Relaxed structures from a DFT study of an adatom of Mg on free-standing monolayer 2H-MoSe2

They can include metastable forms and reference structures, such as a clean host or a free molecule. Learned potentials proposed many of the starting structures, and made any amorphous part.

A slab (MgMo36Se72, charge +1, net moment 1 μB), relaxed in rev-vdW-DF2:
109
Lattice="19.8217 0 0 -9.9108 17.1661 0 0 0 19" pbc="T T F"
Se 0 1.899 6.906
Se 3.307 1.909 6.875
Se 6.608 1.91 6.859
Se 9.911 1.909 6.852
Se 13.214 1.91 6.859
Se 16.515 1.909 6.875
Se -1.655 4.76 6.871
Se 1.655 4.76 6.871
Se 4.958 4.767 6.859
Se 8.26 4.769 6.851
Se 11.562 4.769 6.851
Se 14.864 4.768 6.86
Se -3.305 7.627 6.855
Se 0 7.622 6.86
Se 3.305 7.627 6.855
Se 6.609 7.628 6.852
Se 9.911 7.628 6.851
Se 13.213 7.629 6.853
Se -4.958 10.49 6.856
Se -1.653 10.49 6.855
Se 1.653 10.49 6.855
Se 4.958 10.49 6.855
Se 8.261 10.489 6.86
Se 11.561 10.489 6.86
Se 9.911 13.348 6.876
Se -6.616 13.353 6.871
Se -3.31 13.355 6.861
Se 0 13.353 6.855
Se 3.31 13.355 6.86
Se 6.616 13.353 6.871
Se -8.266 16.216 6.906
Se -4.961 16.219 6.871
Se -1.653 16.215 6.855
Se 1.653 16.215 6.855
Se 4.961 16.219 6.871
Se 8.266 16.216 6.906
Mo 6.613 0.004 8.535
Mo 9.911 0.003 8.527
Mo 13.209 0.004 8.535
Mo 4.964 2.866 8.541
Mo 8.262 2.864 8.528
Mo 11.56 2.864 8.528
Mo 14.858 2.866 8.541
Mo 0 5.717 8.541
Mo 3.309 5.725 8.535
Mo 6.611 5.723 8.528
Mo 9.911 5.722 8.525
Mo 13.21 5.723 8.528
Mo 16.512 5.725 8.535
Mo -1.653 8.582 8.529
Mo 1.654 8.582 8.529
Mo 4.958 8.582 8.527
Mo 8.26 8.579 8.528
Mo 11.562 8.579 8.528
Mo 14.864 8.582 8.528
Mo -3.306 11.443 8.529
Mo 0 11.444 8.526
Mo 3.306 11.443 8.529
Mo 6.608 11.437 8.535
Mo 9.911 11.434 8.541
Mo 13.214 11.437 8.535
Mo -4.96 14.308 8.541
Mo -1.652 14.307 8.529
Mo 1.652 14.307 8.529
Mo 4.96 14.308 8.541
Mo 0 0 8.586
Mo 3.317 0.016 8.558
Mo 16.505 0.016 8.558
Mo 1.672 2.865 8.558
Mo 18.15 2.865 8.558
Mo 8.266 14.286 8.558
Mo 11.556 14.286 8.558
Se 3.332 1.924 10.231
Se 6.622 1.912 10.208
Se 9.911 1.91 10.201
Se 13.2 1.912 10.208
Se 16.49 1.924 10.231
Se 0 1.952 10.234
Se -1.663 4.789 10.217
Se 1.663 4.788 10.217
Se 4.967 4.779 10.208
Se 8.263 4.771 10.201
Se 11.559 4.771 10.201
Se 14.855 4.779 10.208
Se -3.307 7.635 10.204
Se 0 7.634 10.204
Se 3.307 7.635 10.204
Se 6.609 7.628 10.201
Se 9.911 7.625 10.201
Se 13.213 7.628 10.201
Se -4.952 10.484 10.204
Se -1.651 10.491 10.2
Se 1.651 10.491 10.2
Se 4.952 10.484 10.204
Se 8.256 10.475 10.208
Se 11.566 10.475 10.208
Se -6.596 13.331 10.217
Se -3.299 13.349 10.205
Se 3.3 13.349 10.204
Se 6.596 13.331 10.217
Se 9.911 13.319 10.231
Se 0 13.351 10.2
Se -8.221 16.19 10.234
Se -4.932 16.213 10.217
Se -1.645 16.213 10.204
Se 1.645 16.213 10.204
Se 4.932 16.212 10.217
Se 8.22 16.19 10.235
Mg 0 0 12.149

A slab (MgMo36Se72), relaxed in r2SCAN+rVV10:
109
Lattice="19.822 0 0 -9.911 17.1663 0 0 0 19" pbc="T T F"
Se 0 1.889 6.803
Se 3.303 1.907 6.778
Se 6.606 1.907 6.763
Se 9.911 1.906 6.76
Se 13.215 1.907 6.764
Se 16.519 1.907 6.778
Se -1.652 4.757 6.776
Se 1.652 4.757 6.776
Se 4.955 4.767 6.764
Se 8.259 4.768 6.758
Se 11.563 4.768 6.758
Se 14.867 4.767 6.763
Se -3.303 7.627 6.763
Se 0 7.623 6.767
Se 3.303 7.627 6.763
Se 6.606 7.63 6.76
Se 9.911 7.629 6.758
Se 13.215 7.63 6.76
Se -4.957 10.492 6.763
Se -1.653 10.49 6.763
Se 1.652 10.49 6.763
Se 4.957 10.492 6.763
Se 8.259 10.491 6.763
Se 11.562 10.491 6.763
Se -6.618 13.357 6.776
Se -3.31 13.355 6.767
Se 0 13.352 6.763
Se 3.309 13.355 6.767
Se 6.617 13.357 6.776
Se 9.911 13.352 6.778
Se -8.275 16.221 6.802
Se -4.966 16.218 6.776
Se -1.654 16.213 6.763
Se 1.654 16.213 6.763
Se 4.965 16.218 6.776
Se 8.275 16.221 6.803
Mo 3.306 0.012 8.44
Mo 6.61 0.002 8.424
Mo 9.911 0 8.418
Mo 13.212 0.002 8.424
Mo 16.516 0.012 8.44
Mo 1.663 2.857 8.44
Mo 4.963 2.865 8.425
Mo 8.261 2.862 8.417
Mo 11.561 2.862 8.417
Mo 14.859 2.865 8.425
Mo 18.158 2.857 8.44
Mo 0 5.718 8.43
Mo 3.307 5.723 8.424
Mo 6.609 5.723 8.417
Mo 9.911 5.722 8.415
Mo 13.213 5.723 8.417
Mo 16.515 5.723 8.424
Mo -4.956 8.583 8.418
Mo -1.652 8.582 8.421
Mo 1.652 8.582 8.421
Mo 4.956 8.583 8.419
Mo 8.259 8.581 8.417
Mo 11.563 8.581 8.417
Mo -3.305 11.444 8.421
Mo 0 11.444 8.419
Mo 3.304 11.444 8.421
Mo 6.608 11.44 8.424
Mo 9.911 11.435 8.425
Mo 13.214 11.44 8.424
Mo -4.959 14.307 8.43
Mo -1.652 14.306 8.421
Mo 1.652 14.306 8.421
Mo 4.958 14.307 8.43
Mo 8.268 14.296 8.44
Mo 11.553 14.297 8.44
Mo 0 0 8.483
Se 0 1.932 10.13
Se 3.325 1.919 10.103
Se 6.615 1.911 10.08
Se 9.911 1.908 10.075
Se 13.206 1.911 10.08
Se 16.497 1.92 10.104
Se -1.658 4.778 10.088
Se 1.658 4.778 10.088
Se 4.963 4.773 10.08
Se 8.261 4.769 10.074
Se 11.56 4.77 10.074
Se 14.859 4.773 10.08
Se -3.306 7.632 10.078
Se 0 7.632 10.08
Se 3.305 7.632 10.078
Se 6.608 7.628 10.075
Se 9.911 7.627 10.074
Se 13.213 7.629 10.075
Se -4.954 10.487 10.078
Se -1.652 10.49 10.077
Se 1.651 10.49 10.077
Se 4.954 10.487 10.078
Se 8.258 10.481 10.08
Se 11.563 10.481 10.08
Se -6.602 13.341 10.088
Se 3.301 13.35 10.08
Se 6.602 13.341 10.088
Se 9.911 13.326 10.104
Se -3.302 13.35 10.08
Se 0 13.351 10.077
Se -8.237 16.2 10.13
Se -4.944 16.213 10.088
Se -1.649 16.213 10.078
Se 1.649 16.213 10.078
Se 4.944 16.213 10.088
Se 8.237 16.2 10.13
Mg -0.001 -0.001 12.242

A slab (MgMo36Se72), relaxed in rev-vdW-DF2:
109
Lattice="19.8217 0 0 -9.9108 17.1661 0 0 0 19" pbc="T T F"
Se 6.607 1.907 6.639
Se 9.911 1.906 6.636
Se 13.215 1.907 6.639
Se -1.651 4.759 6.649
Se 1.651 4.759 6.649
Se 4.955 4.768 6.639
Se 8.259 4.768 6.635
Se 11.563 4.768 6.635
Se 14.867 4.768 6.639
Se -3.303 7.628 6.639
Se 0 7.624 6.643
Se 3.303 7.628 6.639
Se 6.606 7.629 6.636
Se 9.911 7.629 6.635
Se 13.215 7.629 6.636
Se -4.956 10.492 6.639
Se -1.652 10.49 6.64
Se 1.652 10.49 6.64
Se 4.956 10.491 6.639
Se 8.259 10.491 6.639
Se 11.563 10.491 6.639
Se -6.615 13.356 6.649
Se -3.308 13.354 6.643
Se 0 13.352 6.64
Se 3.308 13.354 6.643
Se 6.614 13.356 6.649
Se -4.963 16.216 6.649
Se -1.654 16.212 6.639
Se 1.654 16.212 6.639
Se 4.963 16.216 6.649
Se 0 1.892 6.669
Se 3.302 1.906 6.651
Se 16.519 1.906 6.651
Se 9.911 13.352 6.65
Se -8.272 16.22 6.669
Se 8.272 16.22 6.67
Mo 3.305 0.008 8.326
Mo 6.609 0.001 8.314
Mo 9.911 0 8.31
Mo 13.213 0.001 8.314
Mo 16.516 0.008 8.327
Mo 1.66 2.858 8.327
Mo 4.961 2.864 8.314
Mo 8.26 2.861 8.309
Mo 11.561 2.861 8.309
Mo 14.861 2.864 8.314
Mo 18.162 2.858 8.327
Mo -3.306 5.723 8.314
Mo 0 5.719 8.319
Mo 3.306 5.722 8.314
Mo 6.608 5.722 8.309
Mo 9.911 5.722 8.306
Mo 13.213 5.723 8.308
Mo -4.956 8.583 8.31
Mo -1.652 8.582 8.312
Mo 1.652 8.582 8.312
Mo 4.956 8.583 8.31
Mo 8.259 8.581 8.308
Mo 11.563 8.581 8.308
Mo -3.304 11.444 8.312
Mo 0 11.444 8.312
Mo 3.304 11.444 8.312
Mo 6.608 11.441 8.314
Mo 9.911 11.437 8.314
Mo 13.214 11.441 8.314
Mo -4.958 14.306 8.319
Mo -1.652 14.305 8.312
Mo 1.652 14.305 8.312
Mo 4.958 14.306 8.319
Mo 8.265 14.299 8.326
Mo 11.556 14.299 8.326
Mo 0 0 8.363
Se 0 1.926 10.024
Se 3.32 1.917 10.003
Se 6.613 1.91 9.985
Se 9.911 1.908 9.982
Se 13.209 1.91 9.985
Se 16.501 1.917 10.003
Se -1.656 4.775 9.993
Se 1.656 4.775 9.993
Se 4.961 4.771 9.985
Se 8.261 4.769 9.98
Se 11.561 4.769 9.98
Se 14.861 4.772 9.985
Se -3.305 7.631 9.985
Se 0 7.631 9.986
Se 3.305 7.631 9.985
Se 6.608 7.628 9.982
Se 9.911 7.627 9.98
Se 13.213 7.628 9.982
Se -4.955 10.488 9.985
Se -1.652 10.49 9.984
Se 1.652 10.49 9.984
Se 4.955 10.488 9.985
Se 8.259 10.483 9.985
Se 11.563 10.483 9.985
Se -6.603 13.344 9.993
Se 6.603 13.344 9.993
Se 9.911 13.332 10.003
Se -3.302 13.35 9.986
Se 0 13.351 9.984
Se 3.302 13.35 9.986
Se -8.242 16.202 10.023
Se -4.947 16.212 9.993
Se -1.65 16.213 9.985
Se 1.65 16.213 9.985
Se 4.947 16.212 9.993
Se 8.242 16.202 10.024
Mg 0 -0.001 12.365
